Computed values

Calculations on BaSrS2O8 in P-3m1 with SevenNet-0 (machine-learned potential) yield an elastic constant C44 of 25.54 GPa, a Poisson's ratio (Hill average) of 0.327, a longitudinal speed of sound in a polycrystal of 4.676 km/s, a transverse speed of sound in a polycrystal of 2.370 km/s and an elastic Debye temperature of 304.6 K.
Calculations on ScHfTaO6 in P-31c with SevenNet-0 (machine-learned potential) yield an elastic constant C44 of 74.13 GPa, a Poisson's ratio (Hill average) of 0.295, a longitudinal speed of sound in a polycrystal of 5.765 km/s, a transverse speed of sound in a polycrystal of 3.107 km/s and an elastic Debye temperature of 447.2 K.
With HSE, we obtain for SrCaPt6Al4 in P6/mmm an elastic constant C44 of 69.57 GPa, a Poisson's ratio (Hill average) of 0.272, a longitudinal speed of sound in a polycrystal of 4.707 km/s, a transverse speed of sound in a polycrystal of 2.633 km/s and an elastic Debye temperature of 333.5 K.
With GAM, we obtain for In2Al2SbAs3 in P3m1 an elastic constant C44 of 23.94 GPa, a Poisson's ratio (Hill average) of 0.238, a Vickers hardness (empirical estimate) of 4.300 GPa, a longitudinal speed of sound in a polycrystal of 4.295 km/s, a transverse speed of sound in a polycrystal of 2.519 km/s and an elastic Debye temperature of 270.2 K.